DFT results

- adsorbed Ti(CH2)Cl3 on the Si termination of C49-TiSi2(021) (indexed with a < c < b): rev-vdW-DF2 nearest surface Si distance from adsorbate Ti 2.69 Å, shortest bond from adsorbate Ti to surface Ti 2.93 Å, nearest surface Si distance from adsorbate C 1.91 Å, nearest surface Ti distance from adsorbate C 2.29 Å, nearest surface Ti distance from adsorbate Cl 2.83 Å, r(Ti–C) within the adsorbate 2.32 Å